Task: estimate the r2SCAN meta-GGA result for a C–La defect pair (C<sub>Al</sub>–La<sub>Al</sub>) in alpha-aluminium oxide in R-3c, No. 167 (charge -1, C1 symmetry, atom: the defect's C, with 2 O as neighbours).
Answer: on-site IFC along the stiffest principal axis (rest of the lattice fixed) 36.8 eV/Å², on-site force constant along the intermediate principal axis (all other atoms fixed) 30.1 eV/Å² and on-site force constant along the softest direction (all other atoms fixed) 9.80 eV/Å²

Task: estimate the r2SCAN meta-GGA result for P on Si's site next to a vacancy of Si in 4H-SiC in P63mc (4H polytype, charge -3, Cs symmetry, atom: the defect's P, with 4 C as neighbours) (remark: the defect has a further local mode, which wasn't calculated).
Answer: on-site IFC along the stiffest principal axis (rest of the lattice fixed) 39.9 eV/Å², on-site force constant along the intermediate principal axis (all other atoms fixed) 28.3 eV/Å² and on-site force constant along the softest direction (all other atoms fixed) 24.9 eV/Å²